Simulation summary

DFT (r2SCAN) predicts that an O atom (bonded to 2 In and 1 Ga; 2.98 Å from the defect) at an O vacancy (charge 0; the missing O was bonded to 2 In and 1 Ga; nearest metals In at 1.5 Å, In at 2.0 Å, Ga at 2.9 Å, Ga at 3.2 Å and In at 3.2 Å) in low-density non-crystalline InGaZnO4 (mass density 5.53 g/cm³) (remark: such values missed their lab check; a learned potential made the glass) has an oxygen-17 quadrupolar coupling C_Q of 5.81 MHz and a ηQ of 0.17.